First-principles data

[GGA-PBEsol] ScInN2 [C2/m], (001)-plane biaxial strain: +0.5%: orientationally averaged effective hole mass (harmonic average) = 0.583 mₑ, E(ε) − E(0) = 0.600 meV atom⁻¹, mean biaxial stress (tension positive) = 1.792 GPa
[GGA-PBE] BiSbS3 [C2]: orientationally averaged effective hole mass (harmonic average) = 1.068 mₑ
[GGA-PBE] Al3GaN4 [P3m1]: orientationally averaged effective hole mass (harmonic average) = 0.779 mₑ
[mBJ] PbLa2TiO6 [R-3] (remark: doubtful): orientationally averaged effective hole mass (harmonic average) = 0.924 mₑ
[GGA-PBEsol] Al4PAs3 [R3m]: orientationally averaged effective hole mass (harmonic average) = 0.272 mₑ, G_Hill = 40.93 GPa, isotropic Young's modulus in the Voigt–Reuss–Hill (VRH) scheme = 104.0 GPa, second-order elastic constant C11 = 138.3 GPa, second-order elastic constant C12 = 48.71 GPa
[rev-vdW-DF2] MgGeO2 [P4mm] (remark: doubtful): orientationally averaged effective hole mass (harmonic average) = 1.865 mₑ
[GGA-PBEsol] CdHg2Te3 [C2], -0.75% uniaxial strain along [100]: orientationally averaged effective hole mass (harmonic average) = 0.515 mₑ, E(ε) − E(0) = 0.204 meV atom⁻¹, applied uniaxial stress (σ > 0 for tension) = -0.296 GPa
[LAK] Y2InGaO6 [R3], pressurized to 4 GPa (remark: doubtful): orientationally averaged effective hole mass (harmonic average) = 2.683 mₑ
[GGA-PBE] trigonal Se: orientationally averaged effective hole mass (harmonic average) = 0.467 mₑ; vs observed: hole mass 1.4 m_e (trigonal, density-of-states)
[GGA-PBE] H2SiMoO6 [R-3]: orientationally averaged effective hole mass (harmonic average) = 0.902 mₑ
[LDA+U] Sr2TiSnO6 [I4/m], in the Sr2ZrSnO6 lattice (remark: doubtful): orientationally averaged effective hole mass (harmonic average) = 1.797 mₑ
[PBEsol+D3(BJ)] In2Al2PSbAs2 [C2]: orientationally averaged effective hole mass (harmonic average) = 0.096 mₑ